First-principles data

Q: What does r²SCAN+D3(BJ) give for hcp barium metal(0001) surface [No. 194] (t_film = 10.7 Å)?
A: The surface energy per unit area is 0.39 J/m².

Q: What does hybrid DFT (HSE06) give for KLiO(001) surface [No. 64] (t_film = 12.8 Å)?
A: The electron affinity (EA) is 1.70 eV.

Q: What does DFT (PBEsol) give for HfNb₂B₄ [No. 71]?
A: The near-Fermi-level density of states (DOS, window half-width ≈ 0.4 eV) is 0.176 states/eV per atom.

Task: estimate the SOGGA result for RbKGa₂H₂ [No. 8].
Answer: mean atomic volume 22.2 Å^3/atom

Q: What does vdW-DF3-opt1 give for SrMg₂Pt(112̄0) surface [No. 160] (t_film = 6.9 Å)?
A: The near-Fermi-level density of states (DOS, window half-width ≈ 0.2 eV) is 0.512 states/eV per atom.

Q: What does DFT (r2SCAN) give for TiIrPdCu(110) surface [No. 216] (t_film = 6.4 Å)?
A: The surface energy per unit area is 2.04 J/m².

Task: estimate the DFT (LDA) result for Hf₂IrAl₃ [No. 194].
Answer: near-Fermi-level density of states (DOS, window half-width ≈ 0.4 eV) 0.832 states/eV per atom

Task: estimate the DFT (r2SCAN) result for In5AlN3As3 [Cm].
Answer: lattice parameter along the a axis 14.57 Å, unit-cell edge length b 3.879 Å and c-axis lattice parameter 8.788 Å

Task: estimate the hybrid DFT (HSE06) result for LiPoO₂Br(001) surface [No. 11] (t_film = 21.5 Å).
Answer: mean nearest-neighbour distance 2.138 Å, slab thickness between the outermost nuclei 20.25 Å and shortest nearest-neighbor distance 1.889 Å

Task: estimate the hybrid DFT (HSE06) result for BaNCOI(001) surface [No. 62] (t_film = 5.9 Å).
Answer: IP 7.12 eV

Q: What does OFR2 give for a neutral missing Se atom (site 2 of 3) in Hf₂Se₃Te [No. 12] (pure-element reservoirs, 24-atom supercell) (remark: doubtful: it includes the strain energy of another functional's geometry)?
A: The E_form is 4.18 eV.

Task: estimate the DFT (r2SCAN) result for a neutral Ti antisite on the Hf site in Hf₂Ti₄In₂C [No. 139] (pure-element reservoirs, 36-atom supercell).
Answer: E_form 0.00 eV

Q: What does DFT (PBEsol) give for Cd₂ZnS₂Te [No. 156]?
A: The GH is 17.69 GPa, the Hill-averaged Young's modulus is 47.86 GPa, the single-crystal elastic constant C11 is 77.71 GPa, the single-crystal elastic constant C12 is 39.77 GPa, the single-crystal elastic constant C13 is 38.63 GPa and the single-crystal elastic constant C33 is 101.1 GPa.

Task: estimate the OFR2 result for a neutral In antisite on the Co site in LaCoIn₅ [No. 123] (pure-element reservoirs, 28-atom supercell) (remark: doubtful: it includes the strain energy of another functional's geometry).
Answer: E_form 0.63 eV

Q: What does mBEEF give for a neutral missing Rh atom (11-fold site) in Rh₃Ga₄ [No. 166] (28-atom supercell, Rh-rich conditions) (remark: doubtful: it includes the strain energy of another functional's geometry)?
A: The E_form is 1.63 eV.

Task: estimate the PBEsol+DMFT result for Ti₂V₂W₃(101̄1) surface [No. 166] (t_film = 7.5 Å).
Answer: calculated Eg 0.00 eV